First-principles data

AMSET (on r²SCAN's bands) gives Zn2GaAlSb2Se2 [P21] (light: sun, lifetime: 1, gap: HSE06, bands: semilocal) an electron mobility μn in the solar cell of 523.8 cm²/Vs and a hole mobility (μh) of the cell's absorber of 84.2 cm²/Vs. AMSET (on r²SCAN's bands) predicts that LiCdZnInTe4 [I-4] (light: lamp, lifetime: 1, gap: HSE06, bands: semilocal) has an electron mobility μn in the solar cell of 280.1 cm²/Vs and a hole mobility (μh) of the cell's absorber of 39.9 cm²/Vs. AMSET (on r²SCAN's bands) gives In2TeSe [P-6m2] an electron mobility μn in the solar cell of 863.9 cm²/Vs and a hole mobility (μh) of the cell's absorber of 223.5 cm²/Vs. AMSET (on r²SCAN's bands) predicts that HgZn4Se5 [P21] has an electron mobility μn in the solar cell of 397.9 cm²/Vs and a hole mobility (μh) of the cell's absorber of 24.9 cm²/Vs.